Al2Au2Sm (P4/nmm), (001) slab, Sm-terminated, with Au beneath and, on the other side, Al-terminated, with 2 Au beneath by DFT-r2SCAN => surface energy averaged over both terminations 1.47 J/m², average isotropic surface stress (positive = tensile) 0.8 N/m
Zn2HgTe3 (Cc), (110) slab, Te-terminated, with Zn and Te beneath and, on the other side, Hg-terminated, with Te and Hg beneath by r2SCAN+rVV10 => surface energy averaged over both terminations 0.53 J/m², average isotropic surface stress (positive = tensile) 0.1 N/m
Al2Sr3Ge4 (C2/m), (20-1) slab, terminated by a half layer of Sr, with Sr beneath and, on the other side, terminated by a half layer of Sr, with Ge beneath by DFT-r2SCAN => surface energy averaged over both terminations 0.85 J/m², average isotropic surface stress (positive = tensile) 0.2 N/m
Mn5Si3-type Zr5Si3, (0001) slab, Zr3Si3-terminated, with 2 Zr beneath and, on the other side, terminated by 2 Zr, with Zr3Si3 beneath by DFT-r2SCAN => surface energy averaged over both terminations 1.88 J/m², average isotropic surface stress (positive = tensile) 1.8 N/m
AlCu3 (P4/mmm), (110) slab, CuAl-terminated, with 2 Cu beneath and, on the other side, terminated by 2 Cu, with CuAl beneath by DFT-r2SCAN => surface energy averaged over both terminations 1.81 J/m², average isotropic surface stress (positive = tensile) 1.4 N/m
HfNiPtCu (I-4m2), (001) surface, ending in HfCu over NiPt and, on the other side, ending in NiPt over HfCu by DFT-r2SCAN => surface energy averaged over both terminations 2.30 J/m², average isotropic surface stress (positive = tensile) 2.6 N/m
pyrite-type MnTe2 (Pa-3), (210) surface, ending in Mn over Te and, on the other side, ending in Te over Te and Mn by r2SCAN+rVV10 => surface energy averaged over both terminations 0.58 J/m², average isotropic surface stress (positive = tensile) 0.9 N/m
Zr2Sb (I4/mmm), (110) slab, Zr-terminated, with ZrSb beneath and, on the other side, ZrSb-terminated, with Zr beneath by DFT-r2SCAN => surface energy averaged over both terminations 1.39 J/m², average isotropic surface stress (positive = tensile) 2.3 N/m
CuMnLaGe2 (I-4m2), (001) slab, terminated by a half layer of La, with Ge beneath by DFT-r2SCAN => surface energy averaged over both terminations 1.24 J/m², average isotropic surface stress (positive = tensile) 0.5 N/m
GaTa2C (R3m), (01-12) slab, Ga-terminated, with Ta beneath and, on the other side, Ta-terminated, with C, Ta and Ga beneath by DFT-r2SCAN => surface energy averaged over both terminations 2.16 J/m², average isotropic surface stress (positive = tensile) 1.3 N/m
PtNiMnV (Pmmm), (001) slab, VMn-terminated, with NiPt beneath and, on the other side, NiPt-terminated, with VMn beneath by DFT-r2SCAN => surface energy averaged over both terminations 2.49 J/m², average isotropic surface stress (positive = tensile) 1.1 N/m
MgScY2O (P4/mmm), (001) slab, ScMg-terminated, with Y2O beneath and, on the other side, Y2O-terminated, with ScMg beneath by DFT-r2SCAN => surface energy averaged over both terminations 1.14 J/m², average isotropic surface stress (positive = tensile) 1.4 N/m
RuMn2V3 (P4/mmm), (100) slab, Mn2Ru-terminated, with 3 V beneath and, on the other side, terminated by 3 V, with Mn2Ru beneath by DFT-r2SCAN => surface energy averaged over both terminations 2.45 J/m², average isotropic surface stress (positive = tensile) 1.7 N/m
In3Zr (I4/mmm), (101) slab, In-terminated, with In and Zr beneath and, on the other side, In-terminated, with Zr beneath by DFT-r2SCAN => surface energy averaged over both terminations 1.19 J/m², average isotropic surface stress (positive = tensile) 1.2 N/m
Zn2LaBaGe2 (P-3m1), (0001) slab, ZnGe-terminated, with La beneath and, on the other side, Ba-terminated, with ZnGe beneath by DFT-r2SCAN => surface energy averaged over both terminations 0.87 J/m², average isotropic surface stress (positive = tensile) -0.2 N/m
Na3OCl (Pm-3m), (210) surface, ending in NaCl over Na2O and, on the other side, ending in Na2O over NaCl by DFT-r2SCAN => surface energy averaged over both terminations 0.58 J/m², filled surface-state position with respect to the VB maximum 1.00 eV, unoccupied surface-state depth (Ec − Ess) 0.32 eV, average isotropic surface stress (positive = tensile) 0.3 N/m
Ag8Ca19N7 (Fm-3m), (111) slab, N-terminated, with Ca6Ag3 beneath and, on the other side, Ca6Ag3-terminated, with 3 N beneath by DFT-r2SCAN => surface energy averaged over both terminations 0.72 J/m², average isotropic surface stress (positive = tensile) -0.2 N/m
WC-type tantalum(III) nitride, (10-10) slab, Ta-terminated, with N beneath and, on the other side, N-terminated, with Ta beneath by DFT-r2SCAN => surface energy averaged over both terminations 3.08 J/m², average isotropic surface stress (positive = tensile) 6.5 N/m
Cr4La3SrO12 (Cm), (11-1) slab, La2O4-terminated, with 2 Cr beneath and, on the other side, terminated by 2 O, with 2 Cr, 2 O and SrLa beneath by DFT-r2SCAN => surface energy averaged over both terminations 1.76 J/m², average isotropic surface stress (positive = tensile) -0.7 N/m
Bi8Se9 (R-3m), (0001) surface, ending in Se over Bi, Se, Bi, Se and Bi and, on the other side, ending in Se over Bi, Se, Bi, Se, Se, Bi, Se, Bi, Se and Bi by r2SCAN+rVV10 => surface energy averaged over both terminations 0.15 J/m², energy per unit area to cleave the crystal 19.1 meV Å⁻², average isotropic surface stress (positive = tensile) 0.2 N/m
stannite-type copper iron tin selenide, (110) slab, Se-terminated, with 2 Cu beneath and, on the other side, FeSnSe2-terminated, with Se beneath by DFT-r2SCAN => surface energy averaged over both terminations 0.43 J/m², average isotropic surface stress (positive = tensile) 0.5 N/m
Ni5La2C3 (P4/mbm), (001) slab, La2Ni-terminated, with Ni4C3 beneath and, on the other side, Ni4C3-terminated, with La2Ni beneath by DFT-r2SCAN => surface energy averaged over both terminations 1.59 J/m², average isotropic surface stress (positive = tensile) 1.8 N/m
AlCuNiLa (R3m), (10-14) slab, Cu-terminated, with LaAl beneath and, on the other side, Ni-terminated, with LaAl beneath by DFT-r2SCAN => surface energy averaged over both terminations 1.14 J/m², average isotropic surface stress (positive = tensile) 0.8 N/m
DyCu4Ag (F-43m), (100) surface, ending in 2 Cu over Dy and, on the other side, ending in Ag over 2 Cu by DFT-r2SCAN => surface energy averaged over both terminations 1.53 J/m², average isotropic surface stress (positive = tensile) 0.9 N/m